single O2 molecule in an interstitial position in amorphous 1:2 Ga-Zn oxide, at a site beside a void where it rests at charge 0 as a triplet O2 molecule, with O–Zn bonds of 2.46 Å and 2.36 Å by HSE06 (remark: a learned potential made the glass; not checked against measurements, and a related check on crystals missed; one site in one model) -> transition level below conduction band (0/-2) 0.94 eV, transition level below conduction band (0/-1) 1.21 eV, transition level below conduction band (-1/-2) 0.66 eV